Calculated properties

Crystal  Space group  System  Functional  Remark  Result
(010) orthorhombic Ni5Si surface  Cmmm  15.3 Å film  r²SCAN  -  N(E) within ~0.2 eV of EF 0.817 states/eV per atom; near-EF spin polarization -47.53 %; highest spin magnetic moment among all atomic sites 0.449 μ_B
triclinic Ba4Au3  P-1  -  WC  -  N(E) within ~0.2 eV of EF 0.616 states/eV per atom
(11-20) hexagonal Hf4GeC2Bi surface  P-6m2  5.0 Å film  PBEsol  -  N(E) within ~0.2 eV of EF 0.667 states/eV per atom
La6Te3SeS2  C2/m  (010) surface, 6.4 Å film  r²SCAN  -  N(E) within ~0.2 eV of EF 0.633 states/eV per atom
tetragonal Ti2CuH2  I4/mmm  -  r²SCAN  -  N(E) within ~0.2 eV of EF 0.605 states/eV per atom
Mn4GaC2As  P-6m2  (11-20) surface, 7.3 Å film  r²SCAN  -  N(E) within ~0.2 eV of EF 0.442 states/eV per atom; near-EF spin polarization -4.30 %; highest spin magnetic moment among all atomic sites 2.964 μ_B
(100) tetragonal Pt8Al surface  I4/mmm  4.1 Å film  LDA  -  N(E) within ~0.2 eV of EF 1.979 states/eV per atom
(001) tetragonal Ti6C2O surface  P42/mnm  4.6 Å film  r²SCAN  -  N(E) within ~0.2 eV of EF 0.962 states/eV per atom
Ba3Pd2Ga2  Immm  -  PBEsol  -  N(E) within ~0.2 eV of EF 0.600 states/eV per atom; polycrystalline shear modulus in the Voigt-Reuss-Hill approximation 10.65 GPa; Hill-averaged Young's modulus 29.09 GPa; Poisson's ratio νH in the Hill approximation 0.365; polycrystalline P-wave velocity 2.824 km s⁻¹; vt (polycrystal) 1.300 km s⁻¹
(100) orthorhombic Sc2Co2Si surface  Immm  3.8 Å film  TM  -  N(E) within ~0.2 eV of EF 0.847 states/eV per atom
(10-10) hexagonal Y3ZnGa3Ge2 surface  P-62m  12.2 Å film  PBEsol  -  N(E) within ~0.2 eV of EF 0.368 states/eV per atom
rhombohedral SrMg2Pt  R3m  -  r2SCAN+SOC  -  N(E) within ~0.2 eV of EF 0.522 states/eV per atom; average vF 5.824 10⁵ m/s
RhPd  -  (11-20)-oriented slab, about 10 Å thick, with Pt for the outermost Pd  HSE06  -  N(E) within ~0.2 eV of EF 0.990 states/eV per atom
tetragonal TaIr4Al5  P4/mmm  -  PBEsol  -  N(E) within ~0.2 eV of EF 0.244 states/eV per atom; polycrystalline shear modulus in the Voigt-Reuss-Hill approximation 120.2 GPa; Hill-averaged Young's modulus 305.7 GPa; elastic modulus C11 404.4 GPa; elastic modulus C12 127.2 GPa; elastic modulus C13 160.9 GPa
Cr2Mn  -  (0001)-oriented slab, about 12 Å thick ({111} on the underlying cubic axes)  PBEsol+SOC  -  N(E) within ~0.2 eV of EF 1.350 states/eV per atom
TiRu3Al2  -  (010)-oriented slab, about 13 Å thick ({110} on the underlying cubic axes), with Ag for the outermost Al  LDA  -  N(E) within ~0.2 eV of EF 0.992 states/eV per atom
YAlSi2  P-3m1  -  TM  -  N(E) within ~0.2 eV of EF 0.303 states/eV per atom
cubic Mn2FeAs  F-43m  -  LDA  -  N(E) within ~0.2 eV of EF 0.840 states/eV per atom; average vF 1.657 10⁵ m/s; near-EF spin polarization 91.22 %; highest spin magnetic moment among all atomic sites 2.491 μ_B
InAuCuBi  P3m1  (11-20) surface, 4.3 Å film  r²SCAN  doubtful  N(E) within ~0.2 eV of EF 0.544 states/eV per atom
(001) monoclinic FePdSb4 surface  P21/c  12.8 Å film  HSE06  -  N(E) within ~0.2 eV of EF 0.364 states/eV per atom
(001) orthorhombic LaPdGe2 surface  Cmcm  6.6 Å film  HSE06  -  N(E) within ~0.2 eV of EF 0.618 states/eV per atom
(10-10) trigonal Y3As2Bi surface  P-3m1  14.3 Å film  r²SCAN  -  N(E) within ~0.2 eV of EF 0.208 states/eV per atom
(11-20) rhombohedral Hf2Ti2C3N surface  R-3m  4.7 Å film  r²SCAN  -  N(E) within ~0.2 eV of EF 0.352 states/eV per atom
Ca2Pd2Ga  C2/c  (100) surface, 14.3 Å film  r²SCAN  -  N(E) within ~0.2 eV of EF 0.457 states/eV per atom